Computed values

Ti6In2O (space group Fm-3m) / PET-OMAD-S (machine-learned potential) / bulk modulus 126 GPa
W₅Ru₃ intermetallic (space group Cmmm, #65) / DFT-PBEsol / bulk modulus 320 GPa
Sr2TlTaO6 (space group Fm-3m) / DFT-PBEsol / bulk modulus 148 GPa
CoPdSi (cobalt palladium silicide) (space group F-43m, #216) / DFT-PBEsol / bulk modulus 196 GPa
Y₃As₂Bi (space group P-3m1, #164) / DFT-PBEsol / bulk modulus 75 GPa
Ba₃SnN (barium tin nitride) (space group Pm-3m, #221) / PET-OMAD-S (machine-learned potential) / bulk modulus 33 GPa
HfSnSe2Te2 (space group P3m1) / rVV10 / bulk modulus 30 GPa
Pb₆S₃Se₂Te (space group C2/m, #12) / DFT-PBEsol / bulk modulus 54 GPa
MgYAu4 (space group F-43m) / DFT-PBEsol / bulk modulus 123 GPa
In₅NSb₄ (space group I-4, #82) / SevenNet-0 (machine-learned potential) / bulk modulus 45 GPa
GaAl₂N₃ (gallium aluminum nitride) (space group Cmc2₁, #36) / DFT-r2SCAN / bulk modulus 207 GPa
Cd₂YBiO₆ (cadmium yttrium bismuth oxide) (space group R3, #146) / PET-OMat-S (machine-learned potential) / bulk modulus 126 GPa
MgCdHgSe₃ (magnesium cadmium mercury selenide) (space group P-4m2, #115) / PET-OMAD-S (machine-learned potential) / bulk modulus 48 GPa
Ti₃PtB₄ (titanium platinum boride) (space group Pmmm, #47) / PET-OMat-S (machine-learned potential) / bulk modulus 223 GPa
Cd₅SSeTe₃ (space group R3m, #160) / MACE-MPA-0 (machine-learned potential) / bulk modulus 37 GPa
Ga₃Al₃P₂Sb₄ (space group P3m1, #156) / PET-MAD-S 1.6 (machine-learned potential) / bulk modulus 56 GPa